BaLi₂GeSe₄ (I4̄2m, #121); r²SCAN+D3(BJ)-ATM; K_0 38 GPa
In₂AsP (P4̄m2, #115); optB88-vdW; K_0 53 GPa
AlIn₂Ga₅As₈ (aluminum indium gallium arsenide) (I4̄m2, #119); PET-MAD-S 1.6 (machine-learned potential); K_0 61 GPa
Cd4HgSTe4 (Imm2); PET-MAD-S 1.6 (machine-learned potential); K_0 40 GPa
Nb2W3Mo2 (C2/m); PET-OMat-S (machine-learned potential); K_0 246 GPa
In₃GaS₄ (indium gallium sulfide) (P3m1, #156); PBE+D3(BJ); K_0 31 GPa
In₃PAsSb (P3m1, #156); PET-MAD-S 1.6+D3(BJ) (machine-learned potential); K_0 55 GPa
WSnSe₄ (tungsten tin selenide) (Imma, #74); PET-OMAD-S (machine-learned potential); K_0 32 GPa
AlGaNP (Pmn2₁, #31); PBEsol; K_0 114 GPa
CdHg₃Te₄ (cadmium mercury telluride) (P4̄3m, #215); Stillinger-Weber (force field); K_0 42 GPa
Zn₂SnSiN₄ (Pc, #7); PET-MAD-S 1.6 (machine-learned potential); K_0 170 GPa
ScAl₅N₆ (scandium aluminum nitride) (P31m, #157); PBE; K_0 182 GPa
cubic perovskite BaSnO₃; PET-OMAD-S+D3(BJ) (machine-learned potential); K_0 158 GPa; vs expt.: bulk modulus 145.87 GPa (ceramic, 298 K, 95% dense, derived from measured E and G)
Fe3Cu (Pm-3m); PBEsol; K_0 173 GPa
CsK₃Ag₄Ti₂Te₈ (Amm2, #38); PET-OMat-S+D3(BJ) (machine-learned potential); K_0 24 GPa
Al-Pb compound Al₃Pb (Pm3̄m, #221); LAK; K_0 54 GPa
Zr₂TiSiO₈ (I4̄m2, #119); PBE; K_0 195 GPa
Na₂SbNbO₆ (Fm3̄m, #225); SevenNet-0 (machine-learned potential); K_0 168 GPa
Pt-Cd-Pb compound PtCdPb (F4̄3m, #216); MACE-MPA-0 (machine-learned potential); K_0 55 GPa
Sc₈InGaAl₂N₁₂ (P1̄, #2); PBE; K_0 200 GPa
HfZrTiSiO₈ (Imm2, #44); PBEsol; K_0 225 GPa
Ir₃Te₂Se₄ (Cm, #8); PET-MAD-S 1.6 (machine-learned potential); K_0 95 GPa
Suzuki-type Na₆CdCl₈; PBE; K_0 20 GPa
Ca4PSbO (I4mm); LDA; K_0 61 GPa